Calculated properties

Zr$_2$NiGeSi (space group C2/m, No. 12)
functional: SevenNet-l3i5 (machine-learned potential)
Θ$_D$ (elastic): 405.8 K